DFT results

Compound & Symmetry & Case & Functional & Result \\
\hline
KTl$_{2}$SbI$_{6}$ & R3 & Sb-121 Mossbauer data & r2SCAN+rVV10 & isomer shift against InSb (Sb) -8.58 mm/s; quadrupole coupling (Sb) 0.15 mm/s; field gradient Vzz (Sb) -0.34 ×10²¹ V/m²; field gradient's asymmetry (Sb) 0.00 \\
La$_{3}$Ni$_{7}$Ga$_{4}$ intermetallic & C2/m & - & r²SCAN & interband ε2 (0.5 eV) 82; interband ε2 (0.75 eV) 55; interband ε2 (1 eV) 38; interband ε2 (1.25 eV) 31; interband ε2 (1.5 eV) 28; interband ε2 (2 eV) 20 \\
NiVO4 & Cm & - & r2SCAN+U & other spins edge below the valence band top 0.08 eV; other spins edge above the conduction band bottom 1.14 eV \\
C16H11AgF2N3O2P & P-1 & - & r2SCAN+rVV10 shifted to the HSE06 gap & refractive index at long wavelengths 1.90; electronic permittivity 3.59; refractive index at 589 nm 2.03; birefringence at long wavelengths 0.825; birefringence at 589 nm 1.054; onset of direct absorption at 1 per μm 2.64 eV \\
Ba$_{3}$SrY$_{2}$Sb$_{2}$O$_{12}$ & R3 & - & r2SCAN shifted to the HSE06 gap & refractive index at 589 nm (across c) 1.95; refractive index at 589 nm (along c) 1.94 \\
lanthanum copper selenide (LaCuSe$_{2}$) & P2$_{1}$/c & - & r2SCAN + SOC & valence spin splitting 0.00 meV; valence spin splitting coefficient α 0.00 eV Å; conduction spin splitting 0.00 meV; conduction spin splitting coefficient α 0.00 eV Å \\
Ni$_{5}$PtZn$_{2}$ intermetallic & Cmmm & - & r²SCAN & resistivity times mean free path along worst axis 9.86 ×10⁻¹⁶ Ω m²; spin polarisation of current 26 % \\
C$_{13}$H$_{11}$ClN$_{2}$O$_{2}$ & P$\bar{1}$ & - & r2SCAN+rVV10 & electron density of states mass 13 m_e; effective density of conduction states at 300 K 1.2e+21 per cm³; distance to the next conduction band 0.03 eV; hole mass 7.5 m_e; hole density of states mass 9.4 m_e; effective density of valence states at 300 K 7.3e+20 per cm³ \\
Eu2SiS4 & P21 & - & r²SCAN & net moment 2.00 μB/atom \\
scandium gold arsenide (ScAuAs$_{2}$) & P4/nmm & - & r²SCAN & width of hyperbolic range 0.10 eV; mean interband ε2 from 800 to 2500 nm 24 \\
Zn$_{3}$V$_{2}$Si$_{4}$O$_{14}$ & C2/c & - & HSE06 & calculated band gap 3.03 eV \\
barium actinium neptunium nitride (BaAcNpN$_{4}$) & I4mm & - & r2SCAN shifted to the HSE06 gap & calculated onset above band gap 0.07 eV; onset of direct absorption at 10 per μm 2.33 eV; direct absorption at 589 nm 5.5 per μm; efficiency of an ideal solar cell 0.5 μm thick by direct absorption 27.7 % \\
In$_{5}$IBr$_{4}$ & C2/m & - & r2SCAN+rVV10 & electron mass (along a) 0.23 m_e; electron mass (along b) 0.29 m_e; electron mass (normal to the ab plane) 1.7 m_e \\
cobalt ruthenium phosphide (CoRuP) & F$\bar{4}$3m & - & r²SCAN & energy of formation -0.40 eV/atom \\
C10H12F2O2S & P21 & - & r2SCAN+rVV10 & electron mass (along a) 1.3 m_e; electron mass (along b) 4.1 m_e \\
Sc6Pd5Ag & Immm & - & r²SCAN & states at the Fermi level 0.66 per eV per atom \\